First-principles data

ScVTe2O8 (space group P2_1/c, #14) | r²SCAN+rVV10 | me* at 2° from a: 1.4 mₑ | electron effective mass along [010]: 3.1 mₑ | electron effective mass me* at 2° from the (001) normal: 13 mₑ
Y2CuTiS5 (space group Cmc21) | r2SCAN meta-GGA | electron effective mass along the a axis: 3.2 mₑ | electron m* (∥ c): 7.1 mₑ | electron effective mass along [010]: 14 mₑ